Calculated properties

r2SCAN gives V<sub>5</sub>Ge<sub>3</sub>C [P6<sub>3</sub>/mcm] a largest spin moment within a sphere of 0.87 μB, a mean spin splitting in the top 1 eV of filled states of 0.038 eV and a mean spin splitting in the bottom 1 eV of empty states of 0.035 eV.
r2SCAN+U+rVV10 predicts that MnIn<sub>2</sub>Br<sub>4</sub> [Fddd] has a largest spin moment within a sphere of 4.40 μB.
r2SCAN+rVV10 predicts that Co<sub>2</sub>VTe<sub>3</sub> [P2<sub>1</sub>/m] has a largest spin moment within a sphere of 1.80 μB.
r2SCAN predicts that Ag<sub>3</sub>(PO<sub>4</sub>)<sub>2</sub> [P2<sub>1</sub>/c] has a largest spin moment within a sphere of 0.39 μB and a best other order less best altermagnet of -18 meV per magnetic atom.
r2SCAN+U gives NaCuPd<sub>2</sub>F<sub>8</sub> [C2/m] a largest spin moment within a sphere of 0.79 μB.
r2SCAN+U predicts that ZnCoGe<sub>2</sub>O<sub>6</sub> [P-1] has a largest spin moment within a sphere of 2.62 μB.
r2SCAN predicts that MnCuAl [P4/nmm] has a largest spin moment within a sphere of 3.30 μB.
r2SCAN gives ScMoMn<sub>4</sub> [F-43m] a largest spin moment within a sphere of 3.19 μB and a best other order less best altermagnet of -50 meV per magnetic atom.
r2SCAN predicts that V<sub>4</sub>ZnAl [P4/mmm] has a largest spin moment within a sphere of 1.24 μB.
r2SCAN+U gives SrNi<sub>2</sub>TeO<sub>6</sub> [R3] a largest spin moment within a sphere of 1.70 μB.
r2SCAN gives Mg<sub>2</sub>FeB<sub>6</sub> [Pbam] a largest spin moment within a sphere of 0.73 μB.
r2SCAN predicts that La<sub>6</sub>CoIn<sub>2</sub>Ga [R-3] has a largest spin moment within a sphere of 1.58 μB.